Calculated properties

| Compound | Space group | Case | Method | Remark | Result |
|---|---|---|---|---|---|
| BaAg2Te2(010) surface | #62 | film thickness 4.6 Å | DFT (PBEsol) | - | specific surface energy 0.4 J m⁻² |
| GaAl3N3Sb | - | neutral Sb vacancy in a sheet, 32-atom cell | DFT-LDA | doubtful | work function 4.6 eV |
| LaPdGa | P-62m | (10-10) surface, 18.6 Å film | optB88-vdW | - | near-Fermi-level density of states (DOS, window half-width ≈ 0.2 eV) 0.715 states/eV per atom |
| InGa4Sb5 | #44 | - | HSE06 hybrid DFT | - | harmonic mean of the directional hole effective masses 0.083 m_0; median photon energy hν for optical transitions 3.586 eV |
| SrIr2Ge2 | I4/mmm | (100) surface, 6.3 Å film | r2SCAN meta-GGA | - | mean nearest-neighbour distance 2.570 Å; z_max − z_min of the slab's atomic positions 4.613 Å; min. internuclear distance 2.361 Å |
| Cu3AsS4 | #215 | - | DFT-LDA | - | near-Fermi-level density of states (DOS, window half-width ≈ 0.4 eV) 0.419 states/eV per atom |
| ScLiHfSe4 | Imma | - | LAK | doubtful: it includes the strain energy of another functional's geometry | formation energy from the elements -1.6 eV/atom |
| MgY3Ir3Zn2(010) surface | #38 | film thickness 6.1 Å | HSE12s | - | theoretical band gap Eg 0.0 eV |
| Mg2CdZn3S6 | #8 | neutral Cd antisite on the Mg site (CdMg) (site 2 of 2), 24-atom supercell, elemental reference states | PET-OMat-S+D3(BJ) (machine-learned potential) | - | ΔEf 1.7 eV |
| Ag2InSe2S(010) surface | #9 | film thickness 6.2 Å | r2SCAN+D3(BJ)-ATM | - | work function 5.9 eV |
| Mn5Si | P-62m | - | PET-OMat-S (machine-learned potential) | - | elastic stiffness coefficient c44 59.43 GPa; isotropic Poisson ratio (VRH) 0.304; polycrystalline longitudinal elastic wave velocity vl 5.430 km s⁻¹; transverse elastic wave velocity in the polycrystal 2.880 km s⁻¹; elastic Debye temperature θD 430.8 K |
| Heusler Co2MnGa | - | Ti-for-Ga substitution (TiGa), 1 out of 8 | DFT (PBEsol) | - | substitution energy -0.2 eV |
| Pd6Au3In2Sb | Immm | (001) surface, 19.3 Å film | DFT-LDA | - | near-Fermi-level density of states (DOS, window half-width ≈ 0.2 eV) 0.457 states/eV per atom |
| ScNiCu | #107 | Mn-for-Cu substitution (MnCu), 1 out of 9 | r2SCAN meta-GGA | - | near-Fermi-level density of states (DOS, window half-width ≈ 0.4 eV) 0.655 states/eV per atom; spin polarisation in the vicinity of the Fermi level -8.21 %; net μ_spin per cell 5.031 μ_B; maximum site-projected spin moment 3.946 μ_B |
| MnFe8(110) surface | #139 | film thickness 11.8 Å | MEAM (force field) | - | specific surface energy 2.3 J m⁻² |
| RbO8 | #12 | - | HSE06 hybrid DFT | - | theoretical band gap Eg 0.0 eV |